Simulation summary

compound, case, method, remark, result
"Ru(0001), with a quarter layer of O in hcp hollows (2×2)", "C atom (bonded to 3 H and O; one of 3 alike) of intact adsorbed Si(nPr)(OMe)3, coverage 0.57 per nm²", PBEsol ΔSCF on r2SCAN+rVV10 geometries, "its lab check passed, but had no case like this", "core-level C 1s binding energy (from the Fermi level, calibrated to one measured line) 286.10 eV"
"SiH2Cl2/TaSi2(10-12) (Si termination, N(CH3)2 precoverage 3.9 nm⁻²)", surface cell area 1.53 nm², RPBE//rev-vdW-DF2, the same calculation in rev-vdW-DF2 missed its lab check on clean surfaces; an adsorbed state may be short-lived; it may split as it lands, adsorption energy (negative if bound) 0.21 eV